At the DFT (r2SCAN) level, a Zn atom (neighbours O at 1.99, 1.99, 1.99 and 2.07 Å; H at 1.78 Å; nearest metal Zn at 2.93 Å; 1.78 Å from the defect) at an O vacancy with one H 2.9 Å away (charge -1; as H on metal; the missing O was bonded to 1 In and 3 Zn; the metals nearest to the vacant site are Zn at 1.5 Å, Zn at 1.6 Å, Zn at 1.9 Å, In at 2.7 Å and In at 2.9 Å) in amorphous ternary oxide containing indium and zinc in a mole ratio of 1 to 2 (remark: not checked against measurements; a learned potential made the glass; metals trap two of the electrons, and in HSE06 such forms are almost never as stable as charge +1; without the cell's charged background, about 0.2 eV higher per unit of positive charge; with the core hole its sign may differ) shows an initial-state Zn 1s binding-energy shift (relative to its element's mean in the defect-free film) of 0.03 eV and an initial-state Zn 1s binding-energy shift (relative to the same atom without the defect) of -0.04 eV.
At the DFT (r2SCAN) level, a Zn atom (bonded to 4 O; 3.67 Å from the defect) at an O vacancy holding one H (charge +1; as H on metal; the missing O was bonded to 2 In and 1 Ga; nearest metals Ga at 1.8 Å, In at 2.5 Å, In at 2.5 Å, Zn at 3.2 Å and In at 3.6 Å) in amorphous 5:1:6 indium-gallium-zinc oxide (remark: not checked against measurements; a learned potential made the glass; without the cell's charged background, about 0.2 eV higher per unit of positive charge; with the core hole its sign may differ) shows an initial-state Zn 1s binding-energy shift (relative to its element's mean in the defect-free film) of -0.14 eV and an initial-state Zn 1s binding-energy shift (relative to the same atom without the defect) of 0.04 eV.
According to DFT (r2SCAN), a Zn atom (bonded to 4 O; 3.50 Å from the defect) at an O vacancy with one H 3.5 Å away (charge -1; as H on metal; the missing O was bonded to 1 In and 3 Zn; the metals nearest to the vacant site are Zn at 1.5 Å, Zn at 2.0 Å, Zn at 2.1 Å, In at 2.1 Å and In at 3.5 Å) in amorphous ternary oxide containing indium and zinc in a mole ratio of 1 to 3 (remark: not checked against measurements; a learned potential made the glass; it may ionize in a larger cell; metals trap two of the electrons, and in HSE06 such forms are almost never as stable as charge +1; without the cell's charged background, about 0.2 eV higher per unit of positive charge; with the core hole its sign may differ) has an initial-state Zn 1s binding-energy shift (relative to its element's mean in the defect-free film) of 0.10 eV and an initial-state Zn 1s binding-energy shift (relative to the same atom without the defect) of -0.05 eV.
According to DFT (r2SCAN), a Zn atom (bonded to 4 O; 3.42 Å from the defect) at an O vacancy with one H 2.6 Å away (charge -1; as H on metal; the missing O was bonded to 2 In and 1 Zn; the metals nearest to the vacant site are In at 1.5 Å, In at 1.9 Å, Zn at 3.3 Å, Zn at 3.4 Å and Zn at 3.5 Å) in low-density a-InGaZnO4 (ρ = 5.53 g/cm³) (remark: not checked against measurements; a learned potential made the glass; the structure isn't a minimum in HSE06; metals trap two of the electrons, and in HSE06 such forms are almost never as stable as charge +1; without the cell's charged background, about 0.2 eV higher per unit of positive charge; with the core hole its sign may differ) has an initial-state Zn 1s binding-energy shift (relative to its element's mean in the defect-free film) of 0.17 eV and an initial-state Zn 1s binding-energy shift (relative to the same atom without the defect) of 0.50 eV.
According to DFT (r2SCAN), a Zn atom (bonded to 4 O; 2.41 Å from the defect) at interstitial H (charge -1; as a hydroxyl; nearest metals Zn at 2.4 Å, Zn at 2.6 Å, Zn at 2.7 Å, Zn at 2.9 Å and Zn at 3.0 Å) in amorphous ternary oxide containing indium and zinc in a mole ratio of 1 to 5 (remark: not checked against measurements; a learned potential made the glass; it may ionize in a larger cell; metals trap two of the electrons, and in HSE06 such forms are almost never as stable as charge +1; without the cell's charged background, about 0.2 eV higher per unit of positive charge; with the core hole its sign may differ) has an initial-state Zn 1s binding-energy shift (relative to its element's mean in the defect-free film) of 0.26 eV and an initial-state Zn 1s binding-energy shift (relative to the same atom without the defect) of -0.02 eV.
At the DFT (r2SCAN) level, a Zn atom (bonded to 4 O; 3.63 Å from the defect) at interstitial H (charge -1; as H on metal; nearest metals Zn at 1.7 Å, Zn at 1.8 Å, Zn at 1.9 Å, Zn at 2.6 Å and Zn at 3.3 Å) in amorphous Ga-Zn oxide (Ga:Zn = 1:2) (remark: not checked against measurements; a learned potential made the glass; usually not the lowest form at this charge; without the cell's charged background, about 0.2 eV higher per unit of positive charge; with the core hole its sign may differ) shows an initial-state Zn 1s binding-energy shift (relative to its element's mean in the defect-free film) of -0.19 eV and an initial-state Zn 1s binding-energy shift (relative to the same atom without the defect) of 0.01 eV.
At the DFT (r2SCAN) level, a Zn atom (bonded to 4 O; 3.43 Å from the defect) at an O vacancy with one H 2.1 Å away (charge -1; as H on metal; the missing O was bonded to 1 In and 3 Zn; the metals nearest to the vacant site are Zn at 1.6 Å, Zn at 1.9 Å, In at 2.0 Å, Zn at 2.7 Å and Zn at 3.3 Å) in amorphous In-Ga-Zn oxide (In:Ga:Zn = 3:1:1) (remark: not checked against measurements; a learned potential made the glass; it may ionize in a larger cell; metals trap two of the electrons, and in HSE06 such forms are almost never as stable as charge +1; without the cell's charged background, about 0.2 eV higher per unit of positive charge; with the core hole its sign may differ) shows an initial-state Zn 1s binding-energy shift (relative to its element's mean in the defect-free film) of 0.36 eV and an initial-state Zn 1s binding-energy shift (relative to the same atom without the defect) of 0.46 eV.
According to DFT (r2SCAN), a Zn atom (bonded to 4 O; 3.93 Å from the defect) at two interstitial H from a split H2 (charge 0; as one H on metal and a hydroxyl; the metals nearest to either H are Zn at 1.7 Å, Zn at 1.8 Å, Zn at 2.2 Å, In at 2.6 Å and In at 2.8 Å) in amorphous 2:1:3 indium-gallium-zinc oxide (remark: not checked against measurements; a learned potential made the glass; with the core hole its sign may differ) has an initial-state Zn 1s binding-energy shift (relative to its element's mean in the defect-free film) of 0.12 eV and an initial-state Zn 1s binding-energy shift (relative to the same atom without the defect) of -0.02 eV.
According to DFT (r2SCAN), a Zn atom (bonded to 4 O; 3.69 Å from the defect) at an O vacancy (charge 0; the missing O was bonded to 1 In and 2 Zn; nearest metals In at 1.2 Å, Zn at 1.8 Å, Zn at 1.8 Å, In at 3.4 Å and Zn at 3.5 Å) in amorphous ternary oxide containing indium and zinc in a mole ratio of 1 to 1 (remark: not checked against measurements; a learned potential made the glass; with the core hole its sign may differ) has an initial-state Zn 1s binding-energy shift (relative to its element's mean in the defect-free film) of -0.13 eV and an initial-state Zn 1s binding-energy shift (relative to the same atom without the defect) of -0.07 eV.
At the DFT (r2SCAN) level, a Zn atom (bonded to 4 O; to 5 O without the defect; 3.93 Å from the defect) at an O vacancy holding one H (charge -1; as H on metal; the missing O was bonded to 3 Ga; nearest metals Ga at 1.2 Å, Ga at 1.8 Å, Ga at 2.8 Å, Ga at 2.9 Å and Zn at 3.5 Å) in amorphous ternary oxide containing gallium and zinc in a mole ratio of 2 to 1 (remark: not checked against measurements; a learned potential made the glass; metals trap two of the electrons; without the cell's charged background, about 0.2 eV higher per unit of positive charge; with the core hole its sign may differ) shows an initial-state Zn 1s binding-energy shift (relative to its element's mean in the defect-free film) of 0.13 eV and an initial-state Zn 1s binding-energy shift (relative to the same atom without the defect) of 0.29 eV.
At the DFT (r2SCAN) level, a Zn atom (neighbours O at 1.89, 1.96, 2.00 and 2.11 Å; nearest metal Zn at 3.19 Å; 2.59 Å from the defect) at interstitial H (charge +1; as a hydroxyl; nearest metals Zn at 2.4 Å, Zn at 2.6 Å, Ga at 2.6 Å, In at 2.8 Å and Ga at 2.8 Å) in amorphous In-Ga-Zn oxide (In:Ga:Zn = 1:1:2) (remark: not checked against measurements; a learned potential made the glass; without the cell's charged background, about 0.2 eV higher per unit of positive charge; with the core hole its sign may differ) shows an initial-state Zn 1s binding-energy shift (relative to its element's mean in the defect-free film) of 0.06 eV and an initial-state Zn 1s binding-energy shift (relative to the same atom without the defect) of 0.62 eV.
According to DFT (r2SCAN), a Zn atom (bonded to 3 O; to 4 O without the defect; 2.98 Å from the defect) at interstitial H (charge -1; as a hydroxyl; nearest metals Zn at 2.4 Å, Zn at 2.4 Å, Zn at 2.5 Å, Ga at 2.6 Å and Zn at 2.8 Å) in amorphous ternary oxide containing gallium and zinc in a mole ratio of 1 to 5 (remark: not checked against measurements; a learned potential made the glass; metals trap two of the electrons, and in HSE06 such forms are almost never as stable as charge +1; without the cell's charged background, about 0.2 eV higher per unit of positive charge; with the core hole its sign may differ) has an initial-state Zn 1s binding-energy shift (relative to its element's mean in the defect-free film) of 0.64 eV and an initial-state Zn 1s binding-energy shift (relative to the same atom without the defect) of 0.74 eV.
According to DFT (r2SCAN), a Zn atom (with a share of the trapped electrons; neighbours O at 1.95, 1.96 and 2.50 Å; nearest metal Ga at 2.34 Å; 2.27 Å from the defect) at interstitial H (charge -1; as a hydroxyl; nearest metals Zn at 2.2 Å, Zn at 2.3 Å, Zn at 2.4 Å, Zn at 2.5 Å and Zn at 2.8 Å) in amorphous ternary oxide containing gallium and zinc in a mole ratio of 1 to 1 (remark: not checked against measurements; a learned potential made the glass; metals trap two of the electrons; includes a lasting rearrangement of the glass; without the cell's charged background, about 0.2 eV higher per unit of positive charge; with the core hole its sign may differ) has an initial-state Zn 1s binding-energy shift (relative to its element's mean in the defect-free film) of 0.87 eV and an initial-state Zn 1s binding-energy shift (relative to the same atom without the defect) of 0.84 eV.
At the DFT (r2SCAN) level, a Zn atom (bonded to 5 O; to 4 O without the defect; 2.39 Å from the defect) at interstitial H (charge -1; as a hydroxyl; nearest metals Zn at 2.3 Å, Zn at 2.4 Å, In at 2.5 Å, Zn at 2.7 Å and Ga at 2.8 Å) in amorphous 5:1:3 indium-gallium-zinc oxide (remark: not checked against measurements; a learned potential made the glass; the structure isn't a minimum in HSE06; it may ionize in a larger cell; metals trap two of the electrons, and in HSE06 such forms are almost never as stable as charge +1; includes a lasting rearrangement of the glass; without the cell's charged background, about 0.2 eV higher per unit of positive charge; with the core hole its sign may differ) shows an initial-state Zn 1s binding-energy shift (relative to its element's mean in the defect-free film) of -0.05 eV and an initial-state Zn 1s binding-energy shift (relative to the same atom without the defect) of -0.22 eV.
According to DFT (r2SCAN), a Zn atom (bonded to 4 O; 2.72 Å from the defect) at interstitial H (charge +1; as a hydroxyl; nearest metals Zn at 2.5 Å, In at 2.7 Å, Zn at 2.7 Å, In at 2.8 Å and In at 3.5 Å) in amorphous 2:1:2 indium-gallium-zinc oxide (remark: not checked against measurements; a learned potential made the glass; includes a lasting rearrangement of the glass; without the cell's charged background, about 0.2 eV higher per unit of positive charge; with the core hole its sign may differ) has an initial-state Zn 1s binding-energy shift (relative to its element's mean in the defect-free film) of 0.12 eV and an initial-state Zn 1s binding-energy shift (relative to the same atom without the defect) of -0.05 eV.
According to DFT (r2SCAN), a Zn atom (bonded to 4 O; 3.54 Å from the defect) at interstitial H (charge -1; as a hydroxyl; nearest metals In at 2.6 Å, In at 2.6 Å, Ga at 2.7 Å, Ga at 2.8 Å and Ga at 3.0 Å) in amorphous In-Ga-Zn oxide (In:Ga:Zn = 1:2:1) (remark: not checked against measurements; a learned potential made the glass; metals trap two of the electrons, and in HSE06 such forms are almost never as stable as charge +1; includes a lasting rearrangement of the glass; without the cell's charged background, about 0.2 eV higher per unit of positive charge; with the core hole its sign may differ) has an initial-state Zn 1s binding-energy shift (relative to its element's mean in the defect-free film) of 0.00 eV and an initial-state Zn 1s binding-energy shift (relative to the same atom without the defect) of 0.20 eV.
According to DFT (r2SCAN), a Zn atom (bonded to 4 O; 3.79 Å from the defect) at interstitial H (charge -1; as H on metal; nearest metals In at 1.8 Å, In at 2.1 Å, In at 2.4 Å, Zn at 3.0 Å and Zn at 3.1 Å) in amorphous ternary oxide containing indium and zinc in a mole ratio of 2 to 1 (remark: not checked against measurements; a learned potential made the glass; usually not the lowest form at this charge; without the cell's charged background, about 0.2 eV higher per unit of positive charge; with the core hole its sign may differ) has an initial-state Zn 1s binding-energy shift (relative to its element's mean in the defect-free film) of -0.10 eV and an initial-state Zn 1s binding-energy shift (relative to the same atom without the defect) of -0.07 eV.
At the DFT (r2SCAN) level, a Zn atom (bonded to 3 O; to 4 O without the defect; 2.60 Å from the defect) at an O vacancy holding one H (charge +1; as H on metal; the missing O was bonded to 2 Ga and 1 Zn; nearest metals Ga at 1.8 Å, Ga at 1.8 Å, Zn at 2.6 Å, Zn at 3.2 Å and Ga at 3.4 Å) in amorphous 1:3:6 indium-gallium-zinc oxide (remark: not checked against measurements; a learned potential made the glass; without the cell's charged background, about 0.2 eV higher per unit of positive charge; with the core hole its sign may differ) shows an initial-state Zn 1s binding-energy shift (relative to its element's mean in the defect-free film) of 0.77 eV and an initial-state Zn 1s binding-energy shift (relative to the same atom without the defect) of 0.92 eV.
At the DFT (r2SCAN) level, a Zn atom (bonded to 4 O; 3.73 Å from the defect) at an O vacancy with one H 2.2 Å away (charge -1; as H on metal; the missing O was bonded to 3 Ga; the metals nearest to the vacant site are Ga at 1.6 Å, Ga at 1.6 Å, Ga at 2.5 Å, Ga at 3.2 Å and Ga at 3.3 Å) in amorphous 1:3:2 indium-gallium-zinc oxide (remark: not checked against measurements; a learned potential made the glass; metals trap two of the electrons, and in HSE06 such forms are almost never as stable as charge +1; without the cell's charged background, about 0.2 eV higher per unit of positive charge; with the core hole its sign may differ) shows an initial-state Zn 1s binding-energy shift (relative to its element's mean in the defect-free film) of -0.56 eV and an initial-state Zn 1s binding-energy shift (relative to the same atom without the defect) of -0.06 eV.
At the DFT (r2SCAN) level, a Zn atom (bonded to 4 O and 1 H; to 4 O without the defect; 1.71 Å from the defect) at an O vacancy with one H 2.9 Å away (charge -1; as H on metal; the missing O was bonded to 4 Zn; the metals nearest to the vacant site are Zn at 1.1 Å, Zn at 1.6 Å, Zn at 2.2 Å, Zn at 3.2 Å and Zn at 3.3 Å) in amorphous 1:1:4 indium-gallium-zinc oxide (remark: not checked against measurements; a learned potential made the glass; metals trap two of the electrons, and in HSE06 such forms are almost never as stable as charge +1; includes a lasting rearrangement of the glass; without the cell's charged background, about 0.2 eV higher per unit of positive charge; with the core hole its sign may differ) shows an initial-state Zn 1s binding-energy shift (relative to its element's mean in the defect-free film) of 0.24 eV and an initial-state Zn 1s binding-energy shift (relative to the same atom without the defect) of 0.53 eV.
According to DFT (r2SCAN), a Zn atom (bonded to 4 O; 2.55 Å from the defect) at interstitial H (charge -1; as a hydroxyl; nearest metals Zn at 2.5 Å, Zn at 2.7 Å, In at 2.8 Å, In at 2.8 Å and In at 2.9 Å) in amorphous ternary oxide containing indium and zinc in a mole ratio of 5 to 1 (remark: not checked against measurements; a learned potential made the glass; it may ionize in a larger cell; metals trap two of the electrons, and in HSE06 such forms are almost never as stable as charge +1; without the cell's charged background, about 0.2 eV higher per unit of positive charge; with the core hole its sign may differ) has an initial-state Zn 1s binding-energy shift (relative to its element's mean in the defect-free film) of 0.28 eV and an initial-state Zn 1s binding-energy shift (relative to the same atom without the defect) of 0.12 eV.
According to DFT (r2SCAN), a Zn atom (bonded to 4 O; 4.00 Å from the defect) at an O vacancy holding one H (charge +1; as H on metal; the missing O was bonded to 2 In, 1 Ga and 1 Zn; nearest metals Ga at 1.8 Å, Zn at 2.1 Å, In at 2.2 Å, In at 2.5 Å and In at 3.4 Å) in amorphous 3:2:1 indium-gallium-zinc oxide (remark: not checked against measurements; a learned potential made the glass; without the cell's charged background, about 0.2 eV higher per unit of positive charge; with the core hole its sign may differ) has an initial-state Zn 1s binding-energy shift (relative to its element's mean in the defect-free film) of 0.13 eV and an initial-state Zn 1s binding-energy shift (relative to the same atom without the defect) of -0.02 eV.
According to DFT (r2SCAN), a Zn atom (bonded to 4 O; to 5 O without the defect; 3.96 Å from the defect) at an O vacancy (charge +2; the missing O was bonded to 2 In and 1 Ga; nearest metals In at 2.0 Å, Ga at 2.1 Å, In at 2.7 Å, Zn at 3.1 Å and Ga at 3.1 Å) in amorphous 4:1:1 indium-gallium-zinc oxide (remark: not checked against measurements; a learned potential made the glass; without the cell's charged background, about 0.2 eV higher per unit of positive charge; with the core hole its sign may differ) has an initial-state Zn 1s binding-energy shift (relative to its element's mean in the defect-free film) of 0.03 eV and an initial-state Zn 1s binding-energy shift (relative to the same atom without the defect) of 0.13 eV.
At the DFT (r2SCAN) level, a Zn atom (bonded to 4 O; to 5 O without the defect; 2.50 Å from the defect) at an O vacancy (charge +2; the missing O was bonded to 2 In and 2 Zn; nearest metals Zn at 2.2 Å, In at 2.3 Å, In at 2.5 Å, Zn at 2.5 Å and In at 3.4 Å) in amorphous 10:1:1 indium-gallium-zinc oxide (remark: not checked against measurements; a learned potential made the glass; without the cell's charged background, about 0.2 eV higher per unit of positive charge; with the core hole its sign may differ) shows an initial-state Zn 1s binding-energy shift (relative to its element's mean in the defect-free film) of 0.35 eV and an initial-state Zn 1s binding-energy shift (relative to the same atom without the defect) of 0.36 eV.